First-principles data

Calculations on AgMg<sub>2</sub>AlSe<sub>4</sub> (#121) with r²SCAN+rVV10 shifted to the HSE06 gap yield an energy at which direct absorption first reaches 1 per micrometre of 3.08 eV, a theoretical absorption onset energy minus bandgap of 0.17 eV, an energy at which direct absorption first reaches 10 per micrometre of 4.16 eV, a direct optical absorption coefficient α at λ = 589 nm of 0.00 per μm and an ideal solar cell efficiency for a 0.5 μm thick absorber with direct absorption only of 4.0 %.